Crystal, Space group, Case, Method, Remark, Result
amorphous InGaZnO4 (cooled at 270 K/ps), -, "O atom (neighbours In at 2.06 Å (which has 5 O), In at 2.06 Å (5 O), In at 2.10 Å (5 O); 3.3 Å from the defect) at an O vacancy (charge 0; the missing O was bonded to 2 In and 1 Ga; nearest metals Ga at 1.6 Å, In at 1.7 Å, In at 2.5 Å, In at 3.5 Å and In at 3.5 Å)", HSE06 on r²SCAN geometries, such values missed their lab check; a learned potential made the glass, nuclear quadrupole coupling constant C_Q of ¹⁷O 4.15 MHz; asymmetry parameter of the nuclear quadrupole interaction 0.48
reaction Me-amd* → CH3NC(CH3)NCH2* + H* on Ni-terminated δ-Ni2Si(100) (axes b < a < c), -, "Me-amd: N,N'-dimethylacetamidinate", rev-vdW-DF2, not checked against measurements, ΔE of reaction with adsorbates at infinite separation 0.19 eV
Σ11 (113)[1-10] symmetric tilt grain boundary in diamond-cubic Ge, -, -, r2SCAN, not checked against measurements, excess energy of the grain boundary per unit area 0.406 J/m^2; grain-boundary free volume per unit area 0.55 Å
"F adsorbed on clean diamond C(100)-2×1 with unbuckled dimers, 15.8 atoms/nm²", -, "removal of one surface atom as CF4(g), 1.01 nm² surface cell", HSE06//r²SCAN+rVV10, not checked against measurements; an upper bound; r2SCAN+rVV10's magnetism here may be an artefact, "energy required for removal at the least strongly held site found, any ligands being taken from the surface 6.82 eV"
SiO2 on Si0.75Ge0.25(001) strained to Si, -, "Si dangling bond (backed by two Si and one Ge, a model of the Pb1 centre) near the interface, 1.0 Å into the Si0.75Ge0.25 from interface 1, total charge 0, reaction: Si• + HF → Si-F + H", RPBE + transition-state theory with a kT/h prefactor, "one path at one site in one model; a route with other bond changes is lower; an end point may not be fully relaxed; more than one step, with one saddle converged; not checked against measurements", "log10 of the reverse-reaction rate per second with zero-point vibrational energy correction, 125 °C -0.4; log10 of the reverse-reaction rate per second with zero-point vibrational energy correction, 400 °C 5.3"
adsorbed RhCl(CO)₂ on Al/Rh-terminated RhAl(110), -, -, detailed balance with unit sticking on optB88-vdW//rev-vdW-DF2, "the same calculation in rev-vdW-DF2 missed its lab check on binding energies; some starts fell apart, so it may be short-lived", log10 k_des (s⁻¹) at 200 °C -16.1; log10 k_des (s⁻¹) at 300 °C -10.2; log10 k_des (s⁻¹) at 400 °C -6.0
gaseous WBr4, -, name: tungsten tetrabromide, ωB97M-V//ωB97X-D3(BJ), -, W 5d character of the added electron's orbital in the geometry-optimised anion 69 %; Br 4p character of the added electron's orbital in the geometry-optimised anion 26 %; root-mean-square orbital radius r_rms of the excess electron (relaxed anion) 1.8 Å
gas-phase ligand exchange Ti(CH3CH(CH3)O)4 + AlH3 → TiH(CH3CH(CH3)O)3 + AlH2(CH3CH(CH3)O), -, -, PW6B95-D3(BJ)//ωB97X-D3(BJ), not checked against measurements, heat of reaction ΔH at 298 K 13.3 kJ/mol
indium arsenide (InAs), -, F_As defect, r²SCAN+rVV10 with HSE06 band edges, "spin-orbit coupling matters here, and is left out; a charge may not be stable; a lower state may be missing; this method missed its lab check", ε(2+/0) − E_v 0.32 eV; E_c − ε(2+/0) 0.11 eV
GaMe adsorbed on α-cristobalite SiO2(101) with 4.9 single silanols per nm², -, "molecular adsorption, coverage 0.61 nm⁻²", r²SCAN+rVV10, "this method missed its lab check; at best metastable, as a reacted form is lower in r2SCAN+rVV10", E_ad (negative values indicate attraction to the surface) -0.75 eV
the gas-phase ion-pair formation e⁻ + C2H5Cl → CH3CHCl⁺ + H⁻ + e⁻, -, parent molecule: chloroethane, ωB97M-V//ωB97X-D3(BJ), not checked against measurements, thermodynamic threshold energy at 0 K 11.09 eV
clean ruthenium (0001) surface, -, "reaction RuCp2 → C10H9Ru* + H* (by C-H scission; RuCp2 = bis(cyclopentadienyl)ruthenium) at a full inhibitor layer of 3-hexyne (bound by hexyne → C6H9* + ½ H2; 3.2 per nm²), less one molecule per cell,, 1.57 nm² surface unit cell, gas-phase pressure of 10 Pa", transition-state theory on r²SCAN+rVV10, not checked against measurements; an unconfirmed saddle; with estimated vibrations, "Arrhenius activation energy referenced to the adsorbed state at 250 °C 0.95 eV; log10 of the attempt frequency for reaction from the adsorbed state in s⁻¹ at 250 °C 12.1; lg(k/s⁻¹) for the reaction starting from the adsorbed state, 250 °C 2.9; log10 of the reverse rate constant in s⁻¹ at 250 °C 8.5; decadic logarithm of the reaction probability per incident molecule at 250 °C -8.8"
gas-phase reaction GaMe3(py) → GaMe3 + pyridine, -, py: pyridine, a collision-limit estimate on r²SCAN-D4//PBE0-D3(BJ), not checked against measurements, "log10(k∞,max/s⁻¹) at 200 °C 9.4; log10(k∞,max/s⁻¹) at 300 °C 10.9; log10(k∞,max/s⁻¹) at 400 °C 11.9"
bare Cu(111), -, "ordered monolayer of the sulfonic acid C18H38O3S (R-SO3H → RSO3* + ½ H2, R = octadecyl), 5.21 molecules per nm², 2 per cell", optB88-vdW on rev-vdW-DF2 geometries, not checked against measurements; noisy by about 0.05 eV, substrate work function before coating 5.10 eV
"wurtzite AlN with Mg on 25% of the cation sites and Zr on 25% of the cation sites, with the dopants filling whole columns along c", -, "stress-free, Al24Mg12Zr12N48 cell", HSE06, the same calculation in r2SCAN+rVV10 missed its lab check, kt² 20.5 %
amorphous indium gallium zinc oxide with an atomic ratio of In:Ga:Zn = 1:4:1, -, "O vacancy (charge +1; the missing O was bonded to 1 In and 1 Ga; nearest metals Ga at 1.9 Å, In at 1.9 Å, Ga at 2.7 Å, Zn at 3.0 Å and Ga at 3.6 Å)", r2SCAN, not checked against measurements; a learned potential made the glass; this form is never the stable one in HSE06, "overall ESR hyperfine broadening from In, Ga and H nuclei (standard deviation σ) 181.2 mT; rms width of the whole ESR spectrum from In, Ga and H hyperfine coupling with the dominant nucleus omitted 52.0 mT; normalized participation ratio of the spin density (~170-atom cell) 0.045"
porous organosilicate glass (SiCOH) with two methyl groups to three Si (modelled as Si27C18O45H54), -, "one CO2 molecule, at one cell's lowest site, centred 2.99 Å from the nearest atom of the undisturbed glass, closest contact O to H 2.53 Å", r²SCAN+rVV10, not checked against measurements; the glass is a bond-switching model, energy of solution from the gas phase (negative if energetically favourable) -0.45 eV; zero-point energy correction to the solution energy 0.02 eV
gaseous Ta(OH), -, name: hydroxotantalum, CCSD(T)//ωB97X-D3(BJ), not checked against measurements; spin-contaminated, vertical ionization energy 6.97 eV; VEA 0.33 eV; EA_adiab 0.49 eV
Ce_Al substitutional defect at the 180° DW on (112̄0) in wz-AlN, -, "armchair-type IDB, defect with net charge +1e, defect coverage of one per 107 Å², planar wall displacement", r²SCAN on r²SCAN+rVV10 geometries, "not checked against measurements; uncorrected for its images' field, which can attract the wall", "energy barrier for the DW to step through the point defect, easy direction of motion 1.597 eV; barrier to the wall stepping through the defect in the less favourable direction 1.597 eV; ΔE_barrier for the DW to pass the defect, overall, easier direction 2.126 eV; highest overall energy barrier for domain-wall motion past the defect in the harder direction 2.145 eV"
(2×1)-reconstructed Si(100) surface with each dimer atom capped by one H, -, "C atom (in C3H6O2; bonded to 2 H and 2 C) of reacted EtCOOH (inserted into a surface Si-Si bond), adsorbate coverage of 0.85 per nm²", HSE06 ΔSCF on r²SCAN+rVV10 geometries, other products may be lower, "C 1s binding energy (referenced to the vacuum level of the adsorbate-free surface, calibrated to one measured line) 289.72 eV"
the 180° domain wall on (010) in polar orthorhombic (Pca21) HfO2, -, "with the tetragonal pattern reversed and the polar layers shifted by half a cell, strained across the polar axis by 0% along a and -1.5% along b", r²SCAN+rVV10, not checked against measurements, "polarisation jump ΔP across the wall, oxygen not leaving its cation tetrahedron 113.0 μC cm⁻²; expansion across the domain wall 5 pm"
hexagonal Al₃Y, P6₃/mmc, Y excess of 0.2 at.%, PBEsol + transition-state theory with r²SCAN vibrations, the same calculation in r2SCAN missed its lab check on diffusion in compounds; a lower path may exist, "E_a of Y net-transport diffusivity (not tracer) at 300 °C, ⊥ c 2.35 eV; base-10 logarithm of the in-plane (basal) diffusion coefficient of Y for net transport rather than tracer motion, in cm²/s, at 100 °C -34.7; base-10 logarithm of the in-plane (basal) diffusion coefficient of Y for net transport rather than tracer motion, in cm²/s, at 300 °C -23.7; base-10 logarithm of the in-plane (basal) diffusion coefficient of Y for net transport rather than tracer motion, in cm²/s, at 400 °C -20.6"
reactant complex of the gas-phase oxidative addition Rh(acac) + NH3 → RhH(acac)(NH2), -, triplet; acac: acetylacetonate, PBE0-D3(BJ)//ωB97X-D3(BJ), not checked against measurements; a ground state's spin is unsure, ΔH_298 with respect to the isolated reactants -109.1 kJ/mol
perovskite SrTiO3 with 3 Ba for Sr in 4 formula units, -, "lowest arrangement found, (110) film clamped to the lattice of SrRuO3, space group Pmm2", PBEsol, not checked against measurements; for one orientation of the dopants, strain energy relative to the unstrained cell 29.6 meV per formula unit; average in-plane stress (tensile positive) -5.3 GPa; in-plane biaxial strain (tensile positive) -1.65 %
amorphous indium gallium zinc oxide with an atomic ratio of In:Ga:Zn = 4:1:1, -, "Ga atom (neighbours O at 1.81, 1.83, 1.85 and 2.00 Å; nearest metal Ga at 2.83 Å; 2.19 Å from the defect) at an O vacancy (charge +2; the missing O was bonded to 2 In and 1 Ga; nearest metals In at 2.1 Å, In at 2.2 Å, Ga at 2.2 Å, In at 3.2 Å and In at 3.9 Å)", HSE06 ΔSCF on r²SCAN geometries, "not checked against measurements; a learned potential made the glass; without the cell's charged background, about 0.2 eV higher per unit of positive charge", core-electron binding energy shift ΔCEBE of Ga 2p from the Ga mean in the defect-free film 0.45 eV
AlN(101̄0) slab with each top Al terminated by a single NH₂ and each top N by a single H, -, "F atom (no bond to the surface; accepting 3 H bonds from N) of reacted HF (split into F (with no bond to the surface) and H (on N)), adsorbate coverage of 1.08 per nm²", PBEsol ΔSCF on r²SCAN+rVV10 geometries, not checked against measurements; other products may be lower, F 1s binding energy minus that of F bonded to H in gaseous HF -7.40 eV
Lu_Al substitutional defect at the 180° DW on (213̄0) in wz-AlN, -, "an IDB* broken by a kink at every 2.5 cells, which steps forward by shifting these kinks along, carrying one defect of charge 0 on every 82 Å² of wall", HSE06 on r²SCAN+rVV10 geometries, not checked against measurements, "energy barrier for the DW to step through the point defect, easy direction of motion 0.813 eV; barrier to the wall stepping through the defect in the less favourable direction 0.838 eV; ΔE_barrier for the DW to pass the defect, overall, easier direction 1.130 eV; highest overall energy barrier for domain-wall motion past the defect in the harder direction 1.149 eV; pristine-wall migration barrier for the same area of wall 1.011 eV"
amorphous Ga2O3, -, "O atom (bonded to 3 Ga; 3.27 Å from the defect) at an O vacancy (charge +2; the missing O was bonded to 4 Ga; nearest metals Ga at 2.1 Å, Ga at 2.2 Å, Ga at 2.3 Å, Ga at 2.4 Å and Ga at 3.3 Å)", r2SCAN, "not checked against measurements; a learned potential made the glass; without the cell's charged background, about 0.2 eV higher per unit of positive charge; with the core hole its sign may differ", "ΔE_B(O 1s, initial state) with respect to the pristine-film O average 0.61 eV; initial-state O 1s core-level binding energy shift relative to the same atom in the defect-free structure 0.20 eV"
interstitial F in amorphous In-Ga oxide (In:Ga = 1:1), -, "at a site where it rests at charge -1 as a fluoride ion, with F bonded to Ga at 1.97 Å, In at 2.24 Å, Fermi level at the conduction band minimum, against ½F2", HSE06 (relaxed in HSE06), a learned potential made the glass; not checked against measurements; one site in one model, formation energy in charge state -1 -3.16 eV
amorphous TiO₂ film surface with an areal OH density of 4.1/nm², -, "reaction [C4H10O3P]H* + Hf(NMe2)4 → [C4H10O3P]Hf(NMe2)3* + HNMe2 (Hf(NMe2)4 = tetrakis(dimethylamido)hafnium) at a full inhibitor layer of butylphosphonic acid (bound by BuPO3H2 + OH* → PC4H10O3* + H2O; 3.4 per nm²), 1.46 nm² supercell", rev-vdW-DF2//r²SCAN+rVV10, not checked against measurements; one patch of a glass that a learned potential made; the separated products may be too high, "ΔE, separated reactants → separated products -1.46 eV"
clean tungsten (110) surface, -, "MoCl5 adsorbed on a full inhibitor layer of methanesulfonic acid (bound by MeSO3H → CH3SO3* + ½ H2; 6.1 per nm²), 1.48 nm² supercell", rev-vdW-DF2//r²SCAN+rVV10, "not checked against measurements; the adsorbed precursor is ionized, so this holds only at about one per cell", "molecular E_ads, negative for exothermic adsorption -1.65 eV"
polar orthorhombic HfO₂ (No. 29) with 6.25% of the anions replaced by N and 3.12% of the O sites vacant to balance charge, -, "stress-free Hf₃₂O₅₈N₄ supercell, lowest-barrier unconstrained polarization reversal pathway found in 32 f.u.", r²SCAN+rVV10, not checked against measurements, barrier height for polarization switching 31.3 meV per formula unit